{"formula": "P at the Σ3(111)[1-10] coherent twin boundary in fcc Ir", "case": "solute coverage 1.3 atoms/nm²", "xc": "r²SCAN", "remark": "this method missed its lab check", "lowest segregation energy E_seg,min with respect to the most stable solute site in bulk Ir (negative if bound) [eV]": -0.18}